compound; system; theory; remark; forward barrier Ea,fwd, referenced to the adsorbed reactant [eV]; transition-state energy relative to the gas-phase reactant [eV]
reaction Ru(CH2CHCHCH2)(PhEt)* → Ru(PhEt)* + CH2CHCHCH2* on Ru(0001); PhEt: ethylbenzene; optB88-vdW//rev-vdW-DF2; "the same calculation in rev-vdW-DF2 missed its lab check; DFT didn't follow the whole path"; 0.60; -2.66
the reaction CoH(PF3)4* → CoH(PF3)3* + PF3* on Si-terminated CoSi2(111); -; r2SCAN+rVV10//rev-vdW-DF2; the same calculation in rev-vdW-DF2 missed its lab check; 1.90; 1.29